1. tetragonal cesium silver bismuth chloride [I4/m]: DFT (PBEsol) a 7.533 Å, unit cell dimension c 10.71 Å, theoretical density 4.345 g/cm³, mean distance to the closest neighbouring atom 2.851 Å, shortest nearest-neighbor distance 2.644 Å